DFT results

MoRu3Si2 (P4/mmm) | LDA | E_f: -0.48 eV atom⁻¹
MoZrSi2C4 (P3m1) | PBEsol (remark: doubtful: the cell is unstable against strain in DFT) | stiffness matrix element C11: 311.0 GPa | stiffness matrix element C12: 123.6 GPa | stiffness matrix element C13: 124.7 GPa | stiffness matrix element C33: 354.3 GPa | stiffness matrix element C44: -30.82 GPa
face-centered cubic Ar, at 1.5 GPa | HSE06+BSE | binding energy of the first direct exciton: 1.898 eV | energy of the first bright exciton: 8.627 eV | n_BSE(589 nm): 1.490; vs lab value: Ar (solid, Fm-3m) at ambient pressure: exciton binding energy = 2.08 eV (20 K, n = 1 exciton, including central cell correction, vacuum ultraviolet reflectance), refractive index = 1.29 (at 488 nm, 60 K)
MoVTaZrS8 (Pmm2) | r2SCAN (remark: doubtful: it includes the strain energy of another functional's geometry) | E_f: -1.16 eV atom⁻¹
ZnCuRhMg (Pmmm) | r2SCAN | E_f: -0.35 eV atom⁻¹
CaCr4Au (P21/m) | PBE | mean atomic volume: 16.4 A^3/atom
Ru4WTa5 (P4/mmm) | PET-OMat-S (machine-learned potential) | E_f: -0.28 eV atom⁻¹
B7N3P3As (Imm2), +1.6% uniaxial strain along [001] | PET-OMAD-S+D3(BJ) (machine-learned potential) | strain energy Es: 3.031 meV per atom | uniaxial stress (+ tensile, − compressive): 6.550 GPa
Ba3HfTi2O9 (Amm2), -2.25% biaxial strain in the (010) plane | r2SCAN | lattice constant a: 11.78 angstrom | b lattice parameter: 5.873 angstrom | c: 5.700 angstrom | volumetric mass density: 6.996 g/cm3 | average nearest-neighbor distance ⟨dNN⟩: 2.091 angstrom | min. Hf–1NN distance: 2.039 angstrom
Ir4WMo3Zr4Hf4 (P-43m), +3% biaxial strain in the (001) plane, other dimensions held | r2SCAN | average DOS within approximately ±0.4 eV of the Fermi level: 0.850 states/eV per atom | strain energy Es: 42.69 meV per atom | average in-plane stress (tensile positive): 12.01 GPa
YNiPb (P63/mmc) | HSE06 | E_f: -0.51 eV atom⁻¹
MnAg2Sn (Fm-3m) | LDA | average DOS within approximately ±0.2 eV of the Fermi level: 0.376 states/eV per atom | Fermi-surface average of vF: 6.455 10⁵ m/s | spin polarization P close to the Fermi level: -36.03 % | largest local magnetic moment (spin contribution): 3.598 μ_B
Sn2Rh (Fddd) | LDA | calculated band gap Eg: 0.00 eV; vs lab value: Sn2Rh (C16, I4/mcm): band gap = 0 eV (a metal, no gap)
CrCs2ClBr5 (I4mm) | SOGGA | mean atomic volume: 31.2 A^3/atom
Nb2MoO8 (C2/m) | PET-OMAD-S (machine-learned potential) | lowest zone-center optical phonon frequency (negative if imaginary): -382.2 cm-1
Sr2ZrHfO6 (Fm-3m) | PBEsol | calculated minimum direct band gap: 3.495 eV